Ti₄Pt₄SnSi₃ [P4̄3m, cubic] was studied in LDA, where its ΔH_mix relative to TiPtSn (F4̄3m) and TiPtSi (F4̄3m) equals 18.71 meV per atom and its hole effective mass (harmonic mean over directions) equals 0.756 m₀.